First-principles data

CTe2 [Cmce], at 0.5 GPa / HSE06+D3 / volume 34.0 Å³/atom
AlGa3P2As2 [Cm] / r2SCAN+D3(BJ) (remark: doubtful: it includes the strain energy of another functional's geometry) / formation energy -0.52 eV/atom